With HISS, we obtain for orthorhombic Ga2Al3As4Sb (Imm2) (remark: doubtful) an electron effective mass of 0.16 m_e.
Calculations on a 2D slab of monoclinic HfSeTe (C2/m) (number of layers: 2) with HSE06+D3(BJ) yield a calculated band gap of 0.46 eV.